Computed values

crystal, symmetry, method, softest optical mode frequency at q = 0 (negative if unstable) [cm⁻¹]
Pb5CdSe6, C2/m, PET-MAD-S 1.6 (machine-learned potential), 32.79